Crystal & System & Method & Remark & Result \\
\hline
defect complex of an oxygen vacancy and an added nitrogen atom near the a-Al2O3/a-InGaZnO4 heterointerface & 1.2 angstroms inside the Al2O3 (amorphous) from interface 1 & r2SCAN & one site in one model; includes a wider rearrangement of the stack; a lower structure may be missing; an unsure charge correction; not checked against measurements & detachment energy of nitrogen as a free atom when the Fermi level lies at the valence band edge of amorphous InGaZnO4 2.33 eV \\
defect complex of an oxygen vacancy and an added nitrogen atom near the a-HfO2/a-InGaZn4O7 heterointerface & 0.9 angstroms inside the InGaZn4O7 (amorphous) from interface 2 & r2SCAN & one site in one model; includes a wider rearrangement of the stack; not checked against measurements & nitrogen binding energy (positive when bound, relative to the free atom) for a charge-conserving reaction at q = +1 4.24 eV; energy released on binding a free N atom, with the Fermi level at mid-gap of amorphous InGaZn4O7 6.10 eV \\